In experiments on CoSi2 (Fm-3m), the Debye temperature is 520 K (calorimetric, low-temperature specific heat). r2SCAN predicts that CaF2-type cobalt disilicide (remark: metallic, and in good metals electrons carry most of the heat) has an electronic thermal conductivity by Wiedemann Franz at 300 K of 81 W/(m K), a bulk over shear modulus of 2.49, a longitudinal sound speed of 7.73 km/s, a transverse sound speed of 3.95 km/s, a mean sound speed of 4.43 km/s, a Debye temperature of 568 K and a minimum lattice thermal conductivity of 1.6 W/(m K).

r2SCAN gives La3Ga4Cl in #140 (remark: metallic, and in good metals electrons carry most of the heat) an electronic thermal conductivity by Wiedemann Franz at 300 K of 14 W/(m K), a bulk over shear modulus of 1.34, a longitudinal sound speed of 4.64 km/s, a transverse sound speed of 2.84 km/s, a mean sound speed of 3.13 km/s, a Debye temperature of 324 K and a minimum lattice thermal conductivity of 0.69 W/(m K).

r2SCAN predicts that Nb2SnB in #194 (remark: metallic, and in good metals electrons carry most of the heat) has an electronic thermal conductivity by Wiedemann Franz at 300 K (PBEsol) of 39 W/(m K), a bulk over shear modulus of 1.94, a longitudinal sound speed of 5.83 km/s, a transverse sound speed of 3.22 km/s, a mean sound speed of 3.59 km/s, a Debye temperature of 420 K and a minimum lattice thermal conductivity of 1.1 W/(m K).

r2SCAN gives ZrTa2C3 in #71 (remark: metallic, and in good metals electrons carry most of the heat) an electronic thermal conductivity by Wiedemann Franz at 300 K of 37 W/(m K), a bulk over shear modulus of 1.41, a longitudinal sound speed of 7.12 km/s, a transverse sound speed of 4.30 km/s, a mean sound speed of 4.76 km/s, a Debye temperature of 625 K and a minimum lattice thermal conductivity of 1.7 W/(m K).

r2SCAN gives Hf2ZrRh in #123 (remark: metallic, and in good metals electrons carry most of the heat) an electronic thermal conductivity by Wiedemann Franz at 300 K of 15 W/(m K), a bulk over shear modulus of 2.38, a longitudinal sound speed of 4.18 km/s, a transverse sound speed of 2.17 km/s, a mean sound speed of 2.42 km/s, a Debye temperature of 267 K and a minimum lattice thermal conductivity of 0.65 W/(m K).

r2SCAN predicts that CaGaSn in #194 (remark: metallic, and in good metals electrons carry most of the heat) has an electronic thermal conductivity by Wiedemann Franz at 300 K of 16 W/(m K), a bulk over shear modulus of 1.41, a longitudinal sound speed of 4.31 km/s, a transverse sound speed of 2.60 km/s, a mean sound speed of 2.88 km/s, a Debye temperature of 291 K and a minimum lattice thermal conductivity of 0.61 W/(m K).

r2SCAN gives LaNiZn4 in #187 (remark: metallic, and in good metals electrons carry most of the heat) an electronic thermal conductivity by Wiedemann Franz at 300 K of 21 W/(m K), a bulk over shear modulus of 2.22, a longitudinal sound speed of 4.44 km/s, a transverse sound speed of 2.36 km/s, a mean sound speed of 2.63 km/s, a Debye temperature of 305 K and a minimum lattice thermal conductivity of 0.77 W/(m K).

r2SCAN gives Ta8Rh in #139 (remark: metallic, and in good metals electrons carry most of the heat) an electronic thermal conductivity by Wiedemann Franz at 300 K of 31 W/(m K), a bulk over shear modulus of 3.18, a longitudinal sound speed of 4.32 km/s, a transverse sound speed of 2.03 km/s, a mean sound speed of 2.29 km/s, a Debye temperature of 263 K and a minimum lattice thermal conductivity of 0.69 W/(m K).

r2SCAN predicts that Tc5Si3 in #140 (remark: metallic, and in good metals electrons carry most of the heat) has an electronic thermal conductivity by Wiedemann Franz at 300 K of 5.0 W/(m K), a bulk over shear modulus of 2.50, a longitudinal sound speed of 6.94 km/s, a transverse sound speed of 3.54 km/s, a mean sound speed of 3.97 km/s, a Debye temperature of 499 K and a minimum lattice thermal conductivity of 1.4 W/(m K).

r2SCAN gives Cu2Al in #63 (remark: metallic, and in good metals electrons carry most of the heat) an electronic thermal conductivity by Wiedemann Franz at 300 K of 150 W/(m K), a bulk over shear modulus of 2.90, a longitudinal sound speed of 5.55 km/s, a transverse sound speed of 2.70 km/s, a mean sound speed of 3.03 km/s, a Debye temperature of 391 K and a minimum lattice thermal conductivity of 1.1 W/(m K).

r2SCAN gives PdPt2Sn4 in R-3m (remark: metallic, and in good metals electrons carry most of the heat) an electronic thermal conductivity by Wiedemann Franz at 300 K of 63 W/(m K), a bulk over shear modulus of 3.03, a longitudinal sound speed of 3.95 km/s, a transverse sound speed of 1.89 km/s, a mean sound speed of 2.13 km/s, a Debye temperature of 229 K and a minimum lattice thermal conductivity of 0.56 W/(m K).

r2SCAN predicts that LaMgAg2 in #166 (remark: metallic, and in good metals electrons carry most of the heat) has an electronic thermal conductivity by Wiedemann Franz at 300 K of 26 W/(m K), a bulk over shear modulus of 2.69, a longitudinal sound speed of 3.57 km/s, a transverse sound speed of 1.78 km/s, a mean sound speed of 2.00 km/s, a Debye temperature of 206 K and a minimum lattice thermal conductivity of 0.48 W/(m K).

r2SCAN predicts that Rh2Sb in #62 (remark: metallic, and in good metals electrons carry most of the heat) has an electronic thermal conductivity by Wiedemann Franz at 300 K of 11 W/(m K), a bulk over shear modulus of 3.34, a longitudinal sound speed of 4.76 km/s, a transverse sound speed of 2.20 km/s, a mean sound speed of 2.48 km/s, a Debye temperature of 292 K and a minimum lattice thermal conductivity of 0.80 W/(m K).

r2SCAN predicts that PdGe2 in #58 (remark: metallic, and in good metals electrons carry most of the heat) has an electronic thermal conductivity by Wiedemann Franz at 300 K of 37 W/(m K), a bulk over shear modulus of 2.37, a longitudinal sound speed of 4.71 km/s, a transverse sound speed of 2.45 km/s, a mean sound speed of 2.74 km/s, a Debye temperature of 314 K and a minimum lattice thermal conductivity of 0.79 W/(m K).

r2SCAN gives Y3PtAl3Si2 in #189 (remark: metallic, and in good metals electrons carry most of the heat) an electronic thermal conductivity by Wiedemann Franz at 300 K of 12 W/(m K), a bulk over shear modulus of 1.56, a longitudinal sound speed of 5.81 km/s, a transverse sound speed of 3.41 km/s, a mean sound speed of 3.78 km/s, a Debye temperature of 420 K and a minimum lattice thermal conductivity of 0.98 W/(m K).

r2SCAN gives CaIn5O8 in F-43m (remark: metallic, and in good metals electrons carry most of the heat) an electronic thermal conductivity by Wiedemann Franz at 300 K of 4.5 W/(m K), a bulk over shear modulus of 3.35, a longitudinal sound speed of 5.61 km/s, a transverse sound speed of 2.59 km/s, a mean sound speed of 2.92 km/s, a Debye temperature of 359 K and a minimum lattice thermal conductivity of 1.0 W/(m K).